Calculated properties

initially clean m-HfO₂(1̄11) carrying 0.8 added HF per nm², recoil ejection of Hf from the surface, outward normal kick of 25.3 eV, Hf site with 6 Hf-O and 1 Hf-F bonds to the surface, 1.71 Å down from the uppermost atom, 1.31 nm² surface cell at 0 K, one trajectory; r2SCAN molecular dynamics; angle of its flight from the normal (as the HfFO(OH) comes clear) 39 degrees; kinetic energy of its lateral motion (as the HfFO(OH) comes clear) 1.07 eV; kinetic energy of its rotation and vibration (as the HfFO(OH) comes clear) 3.10 eV; kinetic energy of the slab (as the HfFO(OH) comes clear) 3.13 eV; largest displacement in the slab (as the HfFO(OH) comes clear) 2.79 Å
α-cristobalite SiO2(101) with 4.9 F per nm², then modified (O replaced by 2 F: 0.6 per nm²), recoil ejection of Si from the surface, kick along the outward normal to the Si atom and not to its ligands, which has 2 Si-O and 2 Si-F bonds to the surface or its ligands and lies 1.00 Å below the highest atom, 1.63 nm² cell at 0 K, one trajectory after a recoil of 20.26 eV; r2SCAN molecular dynamics; angle of its flight from the normal (as the SiF2 comes clear) 16 degrees; kinetic energy of its lateral motion (as the SiF2 comes clear) 0.16 eV; kinetic energy of its rotation and vibration (as the SiF2 comes clear) 3.46 eV; kinetic energy of the slab (as the SiF2 comes clear) 1.21 eV; largest displacement in the slab (as the SiF2 comes clear) 0.46 Å